Relaxed structures from a DFT study of a Si vacancy near the interface of nitrided SiO2 on the polar faces of 4H-SiC

They can include metastable forms and reference structures, such as a clean host or a free molecule. Learned potentials proposed many of the starting structures, and made any amorphous part.

A periodic cell (C83H3N13O62Si121, net moment 2 μB), relaxed in r2SCAN:
282
Lattice="11.0972 0 0 -0.4268 11.089 0 -0.4669 -0.38 26.8402" pbc="T T T"
C 7.975 0.711 0.544
C 2.017 2.069 0.71
C 3.277 7.301 0.695
C 0.199 7.959 0.689
C 10.118 2.949 0.795
C 6.332 6.526 0.76
N 4.996 1.388 0.921
C 1.206 5.07 0.862
N 8.366 8.796 0.893
N 5.397 9.576 0.866
N 2.44 10.261 0.939
N 10.532 10.981 0.897
N 7.085 3.618 0.974
N 4.184 4.297 0.972
N 9.241 5.834 1.01
Si 9.717 1.145 1.307
Si 5.018 7.864 1.282
Si 1.984 8.563 1.334
Si 10.037 9.299 1.3
Si 7.094 10.017 1.257
Si 1.566 0.335 1.357
Si 6.67 1.913 1.352
Si 3.748 2.6 1.357
Si 0.753 3.343 1.419
Si 8.767 4.146 1.433
Si 5.833 4.787 1.44
Si 2.935 5.528 1.424
Si 8.04 7.086 1.41
Si 4.13 10.769 1.359
Si -0.167 6.261 1.469
C 1.567 0.392 3.244
C 9.669 1.144 3.211
C 6.696 1.867 3.246
C 4.985 7.785 3.199
C 1.982 8.513 3.233
C 10.118 9.251 3.216
C 7.118 10.039 3.187
C 4.132 10.745 3.247
C 3.701 2.603 3.252
C 0.735 3.346 3.285
C 8.822 4.097 3.302
C 5.846 4.837 3.307
C 2.874 5.58 3.29
C -0.127 6.299 3.321
C 7.972 7.066 3.286
Si 8.827 10.497 3.847
Si 6.265 0.15 3.88
Si 3.276 0.882 3.884
Si 0.286 1.616 3.874
Si 8.393 2.362 3.892
Si 5.409 3.099 3.903
Si 2.444 3.845 3.899
Si 10.539 4.571 3.921
Si 7.548 5.336 3.929
Si 4.575 6.075 3.905
Si 1.583 6.803 3.909
Si 9.683 7.55 3.912
Si 6.691 8.308 3.863
Si 3.701 9.019 3.864
Si 0.713 9.758 3.879
C 6.263 0.146 5.782
C 3.278 0.887 5.776
C 0.282 1.621 5.761
C 8.392 2.358 5.788
C 5.404 3.101 5.8
C 2.437 3.857 5.776
C 10.543 4.578 5.803
C 7.549 5.329 5.812
C 4.574 6.077 5.792
C 1.581 6.813 5.8
C 9.686 7.549 5.801
C 6.689 8.291 5.772
C 3.703 9.018 5.773
C 0.721 9.766 5.786
C 8.826 10.489 5.754
Si 1.573 0.415 6.399
Si 9.674 1.119 6.39
Si 6.68 1.869 6.42
Si 3.684 2.611 6.407
Si 0.738 3.34 6.38
Si 8.83 4.087 6.41
Si 5.837 4.829 6.424
Si 2.869 5.583 6.408
Si -0.129 6.311 6.412
Si 7.974 7.058 6.421
Si 4.987 7.797 6.418
Si 1.999 8.54 6.425
Si 10.114 9.276 6.416
Si 7.118 10.008 6.406
Si 4.127 10.743 6.41
C 1.614 0.604 8.312
C 9.665 1.111 8.271
C 6.641 1.877 8.311
C 3.498 2.57 8.314
C 0.86 3.228 8.268
C 8.857 4.076 8.284
C 5.821 4.803 8.312
C 2.875 5.596 8.286
C -0.118 6.289 8.289
C 7.983 7.049 8.314
C 4.987 7.793 8.311
C 1.99 8.575 8.325
C 10.142 9.295 8.311
C 7.118 10.005 8.302
C 4.122 10.741 8.31
C 1.984 2.133 8.498
Si -0.097 -0.041 8.947
Si 7.952 0.644 8.935
Si 4.894 1.386 8.944
Si 10.152 2.814 8.861
Si 7.13 3.59 8.933
Si 1.195 5.062 8.887
Si 9.277 5.801 8.93
Si 6.26 6.548 8.946
Si 8.417 8.791 8.943
Si 5.409 9.512 8.95
Si 4.084 4.317 8.955
Si 3.279 7.318 8.958
Si 0.297 8.029 8.953
Si 2.407 10.327 8.968
C 10.201 2.81 10.706
C 1.2 5.096 10.747
C 7.968 0.651 10.832
C 4.898 1.398 10.837
C 7.165 3.594 10.825
C 9.285 5.794 10.829
C 6.28 6.554 10.839
C 8.413 8.782 10.836
C -0.115 -0.104 10.853
C 4.161 4.353 10.859
C 3.283 7.293 10.866
C 0.282 8.009 10.861
C 5.405 9.507 10.852
C 2.41 10.242 10.88
Si 0.943 3.264 11.126
Si 9.717 1.147 11.438
Si 6.659 1.888 11.438
Si 8.921 4.045 11.421
Si 7.997 7.045 11.434
Si 3.58 2.655 11.479
Si 5.882 4.825 11.475
Si 2.862 5.562 11.492
Si -0.105 6.258 11.481
Si 4.989 7.765 11.496
Si 1.977 8.501 11.498
Si 10.12 9.271 11.484
Si 7.117 10.008 11.458
Si 4.117 10.743 11.477
Si 1.57 0.358 11.611
C 0.79 3.27 12.859
C 9.728 1.161 13.336
C 6.673 1.88 13.307
C 8.918 4.033 13.336
C 8.003 7.046 13.301
C 7.111 10.006 13.347
C 3.667 2.604 13.398
C 5.91 4.824 13.39
C 2.833 5.499 13.434
C -0.117 6.23 13.434
C 4.972 7.722 13.42
C 1.965 8.475 13.386
C 10.112 9.295 13.398
C 4.129 10.71 13.369
C 1.579 0.378 13.586
Si 0.361 1.82 13.918
Si 8.407 2.348 13.917
Si 2.217 3.73 13.921
Si -0.357 4.356 13.859
Si 7.674 5.314 13.914
Si 3.682 8.976 13.943
Si 6.252 0.155 13.953
Si 3.327 0.878 14.042
Si 5.418 3.122 13.989
Si 9.681 7.562 13.96
Si 6.705 8.257 13.974
Si 8.807 10.544 13.951
Si 4.56 5.96 14.057
Si 1.572 6.717 14.091
Si 0.711 9.715 14.111
C 0.712 3.306 15.186
O 7.965 5.42 15.532
H 6.723 8.248 15.456
O 8.389 2.189 15.559
O 3.485 8.927 15.569
O 8.562 10.735 15.589
N 6.308 0.407 15.698
O 3.647 0.964 15.663
O 4.563 5.681 15.7
N 9.514 7.744 15.675
N 5.379 3.102 15.753
N 1.634 6.771 15.876
N 0.733 9.394 15.855
Si 7.931 0.753 16.197
Si 5.07 1.465 16.308
H 0.655 3.308 16.273
Si 2.136 8.412 16.313
Si 8.994 6.287 16.433
Si 5.013 4.492 16.734
O 10.364 5.414 16.716
Si -0.627 8.742 16.722
Si 0.614 6.23 17.193
O 6.123 5.16 17.723
O 0.024 7.653 17.749
O 7.927 0.874 17.776
O 3.909 3.928 17.827
O 8.229 6.745 17.752
O 2.599 8.394 17.839
O 9.739 9.655 17.844
O 4.93 1.527 17.926
Si 6.878 6.339 18.526
O 1.166 5.635 18.623
O 5.967 7.672 18.685
O 0.293 0.619 18.805
Si 3.997 2.591 18.756
O 2.521 1.972 18.958
Si 10.008 10.455 19.219
Si 7.625 0.389 19.28
O 6.038 10.337 19.322
Si 2.478 8.838 19.373
O 2.087 10.406 19.384
Si 1.727 0.723 19.56
Si 5.547 8.832 19.739
O 9.011 -0.227 19.799
O 7.433 5.809 19.941
Si 0.684 6.365 20.033
O 3.959 8.765 20.003
O 7.403 1.736 20.142
O 10.141 6.212 20.124
O 1.438 7.823 20.107
O 4.613 2.824 20.223
O -0.382 9.796 20.561
Si 8.803 5.52 20.758
O 8.924 3.892 20.871
O 6.242 8.442 21.139
O 1.405 0.859 21.158
Si 7.912 2.71 21.345
O 1.187 5.641 21.399
Si 5.119 2.625 21.742
Si 0.202 10.669 21.823
O 6.542 3.388 21.907
O 5.425 1.079 22.146
O 8.566 6.141 22.223
O 7.586 10.43 22.16
O 8.645 1.838 22.502
Si 6.6 9.206 22.5
O 10.518 0.041 22.77
O 3.979 3.129 22.756
O 1.257 9.907 22.792
Si 8.964 0.329 23.002
Si 1.287 5.784 23.001
O 5.295 9.809 23.234
O 2.341 6.926 23.441
Si 5.27 0.239 23.522
Si 7.721 6.615 23.494
O 7.327 8.168 23.458
O 1.824 4.378 23.563
O 6.389 5.709 23.668
O -0.105 6.135 23.735
O 3.71 0.232 23.862
Si 3.18 3.667 24.043
Si 2.027 10.364 24.151
O 8.618 0.014 24.57
O 4.582 7.324 24.695
O 6.133 0.865 24.766
O 4.194 4.685 24.788
Si 5.29 5.868 24.832
O 8.627 6.542 24.811
Si 2.985 7.531 24.787
O 2.566 9.067 24.927
O 1.494 0.137 25.117
O 2.645 2.535 25.069
Si 10.117 6.059 25.095
O -0.064 2.166 25.203
O 8.258 2.372 25.343
Si 7.591 0.869 25.507
O 9.97 4.476 25.459
Si 1.413 1.658 25.674
Si 9.722 2.917 25.816
O 2.517 6.713 26.118
O -0.298 7.154 26.12
O 6.125 5.873 26.211
H 0.783 4.7 26.612

A periodic cell (C83H3N13O62Si121, charge -3, net moment 1 μB), relaxed in r2SCAN:
282
Lattice="11.0972 0 0 -0.4268 11.089 0 -0.4669 -0.38 26.8402" pbc="T T T"
C 7.968 0.72 0.559
C 1.999 2.082 0.742
C 3.263 7.309 0.723
C 0.184 7.968 0.714
C 10.104 2.967 0.823
C 6.315 6.543 0.776
N 4.974 1.412 0.935
C 1.189 5.077 0.889
N 8.345 8.815 0.898
N 5.373 9.589 0.873
N 10.521 10.995 0.917
N 7.066 3.633 0.979
N 4.162 4.31 0.989
N 9.226 5.848 1.013
N 2.421 10.276 0.958
Si 9.705 1.166 1.344
Si 4.999 7.881 1.309
Si 10.02 9.313 1.323
Si 7.068 10.04 1.281
Si 1.548 0.348 1.41
Si 6.659 1.92 1.382
Si 3.729 2.614 1.404
Si 8.025 7.105 1.425
Si 1.97 8.574 1.362
Si 4.118 10.789 1.4
Si 0.735 3.356 1.466
Si 8.752 4.153 1.466
Si 5.815 4.802 1.457
Si 2.914 5.537 1.465
Si -0.184 6.267 1.503
C 9.663 1.16 3.243
C 4.965 7.802 3.216
C 1.967 8.524 3.246
C 10.1 9.264 3.221
C 7.102 10.059 3.2
C 1.552 0.409 3.284
C 6.682 1.885 3.26
C 3.682 2.618 3.289
C 0.721 3.357 3.328
C 8.808 4.115 3.324
C 5.826 4.857 3.311
C 2.851 5.583 3.326
C -0.149 6.311 3.345
C 7.948 7.084 3.287
C 4.114 10.764 3.274
Si 6.247 0.171 3.893
Si 3.259 0.898 3.943
Si 0.282 1.631 3.945
Si 8.377 2.379 3.904
Si 5.399 3.117 3.931
Si 7.527 5.356 3.933
Si 4.556 6.088 3.923
Si 1.564 6.816 3.927
Si 9.658 7.569 3.919
Si 6.676 8.327 3.874
Si 3.68 9.04 3.886
Si 0.696 9.769 3.906
Si 8.815 10.511 3.866
Si 2.424 3.846 3.974
Si 10.525 4.582 3.966
C 6.251 0.164 5.794
C 3.266 0.904 5.825
C 0.284 1.642 5.839
C 8.385 2.376 5.794
C 5.403 3.12 5.801
C 7.524 5.359 5.804
C 4.555 6.094 5.803
C 1.565 6.823 5.811
C 9.656 7.573 5.795
C 6.668 8.314 5.777
C 3.688 9.034 5.789
C 0.704 9.768 5.784
C 8.811 10.508 5.763
C 2.417 3.855 5.858
C 10.536 4.586 5.851
Si 9.669 1.136 6.407
Si 6.673 1.889 6.434
Si 8.795 4.116 6.402
Si 5.817 4.845 6.437
Si 2.853 5.589 6.431
Si -0.158 6.345 6.407
Si 7.949 7.082 6.418
Si 4.967 7.814 6.426
Si 1.98 8.552 6.442
Si 10.099 9.296 6.426
Si 7.103 10.03 6.414
Si 4.11 10.766 6.441
Si 1.568 0.41 6.515
Si 3.691 2.618 6.531
Si 0.732 3.343 6.555
C 1.538 0.322 8.313
C 9.656 1.128 8.275
C 6.684 1.87 8.325
C 3.78 2.66 8.329
C 8.723 4.14 8.264
C 5.802 4.878 8.323
C 2.856 5.601 8.298
C -0.184 6.415 8.273
C 7.945 7.083 8.31
C 4.972 7.811 8.321
C 2.001 8.539 8.341
C 10.066 9.308 8.318
C 7.098 10.017 8.311
C 4.115 10.756 8.334
C 0.567 3.506 8.437
Si 9.956 2.881 8.817
Si 1.119 5.236 8.843
Si -0.085 -0.05 8.924
Si 7.962 0.651 8.925
Si 4.916 1.427 8.938
Si 7.052 3.618 8.913
Si 4.094 4.299 8.939
Si 9.231 5.844 8.898
Si 6.246 6.573 8.936
Si 3.268 7.309 8.949
Si 0.267 8.103 8.929
Si 8.389 8.801 8.931
Si 5.387 9.533 8.946
Si 2.371 10.319 8.949
Si 0.765 3.3 10.347
C 10.059 2.833 10.671
C 1.164 5.127 10.709
C 7.971 0.638 10.834
C 7.115 3.602 10.816
C 9.266 5.81 10.802
C 6.271 6.555 10.845
C 0.278 8.04 10.849
C 8.407 8.785 10.839
C -0.119 -0.093 10.857
C 4.949 1.383 10.863
C 4.139 4.342 10.878
C 3.275 7.29 10.869
C 5.404 9.498 10.862
C 2.407 10.272 10.896
Si 9.708 1.15 11.403
Si 6.68 1.878 11.431
C 1.829 2.275 11.379
Si 8.86 4.056 11.358
Si -0.109 6.282 11.412
Si 7.991 7.048 11.415
Si 7.116 10.004 11.449
Si 3.69 2.631 11.518
Si 5.859 4.824 11.466
Si 2.836 5.544 11.459
Si 4.983 7.76 11.485
Si 1.981 8.517 11.483
Si 10.118 9.286 11.465
Si 4.127 10.741 11.473
Si 1.559 0.405 11.556
C 1.103 2.976 12.622
C 9.77 1.137 13.315
C 6.738 1.863 13.318
C 8.969 4.007 13.267
C 8.032 7.027 13.294
C 5.957 4.806 13.4
C 2.862 5.468 13.413
C -0.076 6.191 13.361
C 4.997 7.699 13.425
C 1.991 8.443 13.391
C 10.143 9.268 13.399
C 7.142 9.985 13.353
C 4.169 10.686 13.387
C 3.793 2.582 13.451
C 1.634 0.33 13.583
Si -0.254 4.277 13.562
Si 0.426 1.75 13.841
Si 2.31 3.678 13.839
Si 6.294 0.139 13.948
Si 8.471 2.331 13.887
Si 7.73 5.289 13.884
Si 9.718 7.522 13.924
Si 3.71 8.952 13.938
Si 8.845 10.524 13.935
Si 5.501 3.102 14.013
Si 4.59 5.933 14.04
Si 6.732 8.234 13.966
Si 3.379 0.853 14.053
Si 1.598 6.676 14.053
Si 0.747 9.687 14.098
C 0.725 3.319 14.946
O 8.457 2.189 15.544
O 8.013 5.369 15.514
H 6.76 8.217 15.451
O 3.514 8.892 15.573
O 8.609 10.726 15.586
N 6.36 0.396 15.708
O 3.694 0.943 15.691
O 4.574 5.65 15.698
N 9.571 7.687 15.658
N 5.463 3.084 15.792
N 1.644 6.732 15.863
N 0.762 9.367 15.859
H 0.532 3.443 16.005
Si 7.986 0.758 16.173
Si 5.123 1.449 16.313
Si 2.157 8.371 16.287
Si 9.04 6.234 16.407
Si 5.043 4.473 16.727
O 10.399 5.362 16.744
Si -0.596 8.701 16.705
Si 0.642 6.2 17.188
O 6.128 5.166 17.735
O 8.265 6.708 17.725
O 7.986 0.887 17.763
O 3.936 3.907 17.829
O 0.045 7.619 17.754
O 2.614 8.339 17.825
O 9.764 9.609 17.842
O 4.969 1.505 17.942
Si 6.91 6.345 18.502
O 1.187 5.617 18.637
Si 4.017 2.565 18.744
O 6.016 7.693 18.66
O 0.298 0.595 18.791
O 2.536 1.942 18.924
Si 10.02 10.424 19.206
Si 7.652 0.392 19.251
Si 2.496 8.813 19.344
O 2.093 10.379 19.349
O 6.052 10.35 19.29
Si 1.739 0.698 19.531
Si 5.573 8.844 19.712
O 9.02 -0.257 19.782
O 7.447 5.835 19.935
Si 0.695 6.36 20.034
O 3.984 8.762 19.97
O 7.426 1.73 20.128
O 10.148 6.215 20.126
O 1.462 7.814 20.108
O 4.593 2.796 20.231
O -0.37 9.789 20.563
Si 8.806 5.526 20.758
O 8.918 3.895 20.854
O 1.427 0.847 21.129
O 6.26 8.467 21.117
Si 7.908 2.711 21.336
O 1.177 5.647 21.412
Si 5.109 2.617 21.75
Si 0.209 10.678 21.821
O 6.532 3.392 21.879
O 5.439 1.079 22.156
O 8.561 6.127 22.226
O 7.603 10.438 22.16
O 8.635 1.849 22.498
Si 6.612 9.216 22.492
O 10.519 0.078 22.743
O 3.973 3.121 22.764
O 1.256 9.928 22.801
Si 8.965 0.345 23.017
Si 1.267 5.788 23.022
O 5.304 9.812 23.219
O 7.336 8.163 23.432
Si 5.285 0.24 23.54
Si 7.72 6.607 23.504
O 2.303 6.945 23.454
O 1.826 4.381 23.553
O 6.383 5.711 23.669
O -0.128 6.121 23.747
O 3.72 0.234 23.857
Si 3.172 3.664 24.06
Si 2.027 10.382 24.171
O 8.622 0.016 24.573
O 4.562 7.325 24.633
O 6.155 0.859 24.766
O 4.194 4.687 24.775
Si 5.278 5.882 24.838
O 8.623 6.545 24.813
Si 2.97 7.537 24.802
O 2.567 9.078 24.923
O 1.494 0.159 25.117
O 2.628 2.535 25.071
Si 10.108 6.055 25.132
O -0.071 2.169 25.217
O 8.268 2.366 25.345
O 9.956 4.469 25.456
Si 7.606 0.865 25.552
Si 1.401 1.669 25.724
Si 9.721 2.917 25.861
O 2.527 6.719 26.127
O -0.306 7.159 26.129
O 6.098 5.919 26.209
H 0.772 4.7 26.64

A periodic cell (C83H3N13O62Si121, charge -4), relaxed in r2SCAN:
282
Lattice="11.0972 0 0 -0.4268 11.089 0 -0.4669 -0.38 26.8402" pbc="T T T"
C 7.967 0.719 0.557
C 1.996 2.083 0.744
C 3.264 7.31 0.725
C 0.182 7.968 0.718
C 10.101 2.968 0.823
C 6.313 6.544 0.779
N 4.971 1.415 0.931
C 1.188 5.076 0.888
N 8.342 8.818 0.899
N 5.369 9.588 0.868
N 10.518 10.994 0.917
N 7.061 3.633 0.978
N 4.159 4.312 0.989
N 9.224 5.85 1.01
N 2.418 10.277 0.957
Si 9.701 1.171 1.345
Si 4.998 7.883 1.311
Si 10.016 9.314 1.326
Si 7.062 10.044 1.284
Si 1.544 0.348 1.413
Si 6.66 1.916 1.387
Si 3.727 2.615 1.405
Si 8.024 7.108 1.427
Si 1.97 8.574 1.365
Si 4.121 10.791 1.403
Si 0.731 3.358 1.468
Si 8.751 4.15 1.47
Si 5.813 4.804 1.458
Si 2.911 5.539 1.468
Si -0.186 6.264 1.507
C 9.661 1.16 3.245
C 4.964 7.804 3.218
C 1.966 8.525 3.248
C 10.098 9.264 3.221
C 7.101 10.06 3.202
C 1.551 0.41 3.284
C 6.681 1.886 3.262
C 3.681 2.619 3.289
C 0.719 3.357 3.329
C 8.807 4.116 3.326
C 5.825 4.858 3.311
C 2.849 5.584 3.327
C -0.151 6.312 3.348
C 7.946 7.084 3.287
C 4.114 10.765 3.275
Si 6.247 0.172 3.889
Si 3.26 0.898 3.943
Si 0.282 1.629 3.946
Si 8.376 2.381 3.901
Si 5.401 3.117 3.931
Si 7.528 5.356 3.933
Si 4.556 6.088 3.923
Si 1.562 6.818 3.925
Si 9.657 7.568 3.92
Si 6.678 8.327 3.874
Si 3.679 9.042 3.885
Si 0.696 9.769 3.906
Si 8.816 10.51 3.868
Si 2.424 3.846 3.974
Si 10.523 4.584 3.964
C 6.255 0.163 5.794
C 3.269 0.903 5.825
C 0.288 1.641 5.84
C 8.39 2.375 5.794
C 5.406 3.119 5.802
C 7.527 5.358 5.806
C 4.558 6.093 5.803
C 1.568 6.822 5.811
C 9.659 7.572 5.797
C 6.672 8.313 5.777
C 3.691 9.033 5.79
C 0.707 9.767 5.785
C 8.815 10.507 5.765
C 2.42 3.854 5.859
C 10.539 4.584 5.852
Si 9.673 1.135 6.408
Si 6.678 1.888 6.434
Si 8.798 4.115 6.403
Si 5.82 4.845 6.438
Si 2.856 5.588 6.431
Si -0.155 6.344 6.408
Si 7.952 7.081 6.419
Si 4.971 7.813 6.426
Si 1.983 8.55 6.442
Si 10.101 9.295 6.428
Si 7.107 10.029 6.413
Si 4.113 10.765 6.441
Si 1.571 0.409 6.516
Si 3.695 2.618 6.531
Si 0.735 3.341 6.556
C 1.54 0.32 8.314
C 9.658 1.128 8.277
C 6.686 1.869 8.325
C 3.783 2.66 8.329
C 8.725 4.14 8.266
C 5.804 4.878 8.325
C 2.857 5.601 8.299
C -0.183 6.415 8.275
C 7.947 7.083 8.312
C 4.974 7.811 8.323
C 2.003 8.537 8.341
C 10.067 9.308 8.32
C 7.1 10.017 8.312
C 4.117 10.756 8.334
C 0.57 3.505 8.441
Si 9.959 2.881 8.822
Si 1.12 5.234 8.847
Si -0.084 -0.05 8.927
Si 7.964 0.651 8.927
Si 4.918 1.427 8.939
Si 7.054 3.618 8.916
Si 4.095 4.299 8.942
Si 9.232 5.845 8.902
Si 6.248 6.573 8.939
Si 0.268 8.103 8.933
Si 8.391 8.801 8.934
Si 5.389 9.533 8.948
Si 3.27 7.308 8.951
Si 2.372 10.317 8.95
Si 0.767 3.299 10.356
C 10.061 2.834 10.676
C 1.165 5.126 10.713
C 7.973 0.637 10.834
C 7.116 3.603 10.817
C 9.264 5.812 10.805
C 6.271 6.556 10.848
C 0.277 8.04 10.85
C 8.407 8.786 10.843
C -0.119 -0.092 10.861
C 4.953 1.382 10.862
C 4.139 4.341 10.881
C 3.276 7.288 10.868
C 5.404 9.498 10.863
C 2.409 10.268 10.895
Si 9.707 1.152 11.406
Si 6.685 1.877 11.431
C 1.837 2.267 11.378
Si 8.865 4.058 11.368
Si -0.107 6.277 11.421
Si 7.992 7.049 11.419
Si 3.694 2.627 11.518
Si 5.858 4.824 11.467
Si 2.834 5.547 11.462
Si 4.982 7.761 11.487
Si 1.983 8.513 11.484
Si 10.119 9.287 11.467
Si 7.115 10.006 11.451
Si 4.128 10.74 11.474
Si 1.564 0.401 11.557
C 1.115 2.963 12.618
C 9.768 1.139 13.318
C 6.738 1.862 13.319
C 8.962 4.01 13.277
C 8.033 7.027 13.299
C 5.954 4.807 13.401
C 2.861 5.469 13.416
C -0.078 6.199 13.367
C 4.999 7.698 13.428
C 1.992 8.443 13.393
C 10.142 9.271 13.402
C 7.142 9.985 13.357
C 4.17 10.686 13.389
C 3.794 2.58 13.451
Si -0.261 4.285 13.544
C 1.636 0.329 13.582
Si 0.426 1.749 13.842
Si 2.31 3.679 13.839
Si 6.293 0.14 13.943
Si 8.469 2.335 13.885
Si 7.727 5.287 13.888
Si 9.723 7.523 13.924
Si 3.711 8.952 13.932
Si 8.846 10.526 13.935
Si 3.379 0.853 14.048
Si 5.501 3.102 14.009
Si 4.589 5.933 14.039
Si 1.594 6.679 14.046
Si 6.734 8.233 13.967
Si 0.748 9.687 14.096
C 0.719 3.325 14.937
O 8.457 2.187 15.546
O 8.002 5.371 15.524
H 6.761 8.217 15.454
O 3.518 8.885 15.572
O 8.608 10.722 15.589
N 6.36 0.393 15.709
O 3.692 0.943 15.692
O 4.577 5.655 15.703
N 9.573 7.685 15.663
N 5.463 3.083 15.793
N 1.644 6.729 15.868
N 0.765 9.367 15.863
H 0.524 3.453 15.995
Si 7.985 0.756 16.169
Si 5.122 1.447 16.307
Si 2.16 8.367 16.282
Si 9.038 6.233 16.406
Si 5.043 4.473 16.723
Si -0.592 8.698 16.704
O 10.393 5.361 16.758
Si 0.64 6.201 17.187
O 6.124 5.163 17.743
O 8.265 6.708 17.729
O 7.986 0.887 17.762
O 3.936 3.908 17.829
O 0.047 7.619 17.761
O 2.617 8.343 17.825
O 9.765 9.606 17.845
O 4.968 1.503 17.94
Si 6.908 6.344 18.5
O 1.185 5.617 18.641
Si 4.018 2.564 18.738
O 6.014 7.694 18.661
O 0.297 0.596 18.791
O 2.535 1.943 18.923
Si 7.652 0.393 19.247
Si 10.019 10.425 19.204
Si 2.496 8.814 19.341
O 6.052 10.351 19.293
O 2.093 10.381 19.353
Si 1.738 0.7 19.529
Si 5.572 8.845 19.712
O 9.02 -0.255 19.782
O 7.442 5.838 19.937
Si 0.691 6.364 20.032
O 3.982 8.765 19.971
O 7.425 1.732 20.125
O 10.144 6.22 20.127
O 1.462 7.817 20.109
O 4.591 2.793 20.228
O -0.37 9.792 20.563
Si 8.802 5.53 20.757
O 8.914 3.897 20.852
O 1.424 0.853 21.127
O 6.259 8.468 21.118
Si 7.905 2.713 21.333
O 1.169 5.652 21.412
Si 5.106 2.616 21.748
Si 0.208 10.683 21.821
O 6.528 3.393 21.875
O 5.44 1.079 22.154
O 8.558 6.128 22.226
O 7.604 10.439 22.157
O 8.633 1.85 22.494
Si 6.613 9.217 22.493
O 10.517 0.082 22.74
O 3.968 3.12 22.76
O 1.257 9.934 22.798
Si 8.962 0.348 23.019
Si 1.26 5.792 23.023
O 5.305 9.815 23.218
O 7.337 8.164 23.43
Si 5.287 0.243 23.541
O 1.825 4.384 23.545
Si 7.718 6.606 23.507
O 2.293 6.952 23.451
O 6.38 5.712 23.667
O -0.135 6.12 23.748
O 3.721 0.239 23.851
Si 3.167 3.664 24.058
Si 2.029 10.388 24.17
O 8.618 0.014 24.571
O 4.556 7.324 24.613
O 6.159 0.863 24.762
O 4.192 4.687 24.767
Si 5.274 5.884 24.837
O 8.62 6.544 24.814
Si 2.967 7.539 24.801
O 2.572 9.083 24.915
O 1.493 0.163 25.112
O 2.621 2.536 25.065
Si 10.105 6.053 25.139
O -0.074 2.166 25.213
O 8.27 2.365 25.338
O 9.954 4.466 25.448
Si 7.609 0.865 25.561
Si 1.396 1.671 25.731
Si 9.721 2.915 25.866
O 2.526 6.722 26.123
O -0.309 7.16 26.128
O 6.089 5.927 26.206
H 0.773 4.7 26.639
